Simulation summary

## monoclinic NbBaCsS4 (P21/m), (001) surface plane
r²SCAN results
surface formation energy: 0.1 J/m2

## Nd11Au4In9 (Cmmm), (120) surface
r²SCAN results
surface formation energy: 1.0 J/m2

## orthorhombic RhTiAs (Pnma), (210) surface plane
r²SCAN results
surface formation energy: 1.4 J/m2

## K2NiF4-type CoK2F4 (I4/mmm), (001) surface plane
r²SCAN results
surface formation energy: 0.2 J/m2

## monoclinic Zr2BaO5 (C2/m), (20-1) surface plane
r²SCAN results
surface formation energy: 1.0 J/m2

## tetragonal ZnLuAsO (P4/nmm), (001) surface plane
r²SCAN results
surface formation energy: 0.7 J/m2

## rhombohedral Na2PbB2O6 (R-3), (0001) surface plane
r²SCAN results
surface formation energy: 0.4 J/m2

## C36 Ni2Mg, (10-10) surface plane
r2SCAN+rVV10 results
surface formation energy: 2.0 J/m2

## cubic PtSrSi (P213), (210) surface plane
r²SCAN results
surface formation energy: 1.2 J/m2

## orthorhombic TaZn2N3 (Cmc21), (100) surface plane
r²SCAN results
surface formation energy: 1.1 J/m2

## Zr2ON2 (C2/m), (40-1) surface
r2SCAN+rVV10 results
surface formation energy: 1.6 J/m2

## KBaBP2O8 (Cc), (110) surface
r²SCAN results
remark: may be polar
surface formation energy: 0.8 J/m2